* NaLiPtBi (F-43m): r2SCAN meta-GGA volume 19 Å3/atom
* S2O3Cl4 (P-1): r²SCAN+D4 volume 22 Å3/atom